Simulation summary

Ga for Si in plane 3 (site 1, with 1 Ge and 3 Si as neighbours) at a contact of amorphous Ti0.50(Si,Ge)0.50 on Si0.5Ge0.5, sample 13 | HSE06 (our DFT code, unrelaxed) | segregation energy E<sub>seg</sub> from the bulk: -0.129 eV | Φ<sub>Bn</sub> shift: 0.426 eV
a-Ti<sub>0.62</sub>(Si,Ge)0.38/Si<sub>0.5</sub>Ge<sub>0.5</sub> contact sample 1 with interstitial Se in the film (site 1, neighbors: 1 Ti, 4 Ge, 1 Si) | PET-MAD (a learned potential, unrelaxed) | segregation energy E<sub>seg</sub> from the bulk: -0.512 eV
In-for-Si substitution in layer 2 of a-Hf<sub>0.50</sub>Si<sub>0.50</sub>/Si interface sample 4 (site 4, NN: 1 Hf + 4 Si) | r2SCAN (VASP, relaxed, spin orbit: False) | segregation energy E<sub>seg</sub> from the bulk: -1.72 eV | Φ<sub>Bn</sub> shift: 0.171 eV | volume expansion caused by the dopant: 8.30 Å3
As_Si defect with 2 Ti and 4 Si in its coordination shell at site 7 in plane 2 of the Si/a-Ti<sub>0.50</sub>Si<sub>0.50</sub> junction (wide sample 1) | HSE06 with spin–orbit coupling | segregation energy E<sub>seg</sub> from the bulk: -0.608 eV | Φ<sub>Bn</sub> shift: -0.110 eV